compound & system & theory & remark & solute segregation energy to the lowest-energy site from a substitutional site in bulk Mo (negative if bound) [eV] \\
\hline
Al at the Σ7 symmetric tilt grain boundary of bcc Mo with boundary plane (321) and tilt axis [-111] & one impurity atom per 0.93 nm² & RPBE & the same calculation in r2SCAN missed its lab check & -0.34 \\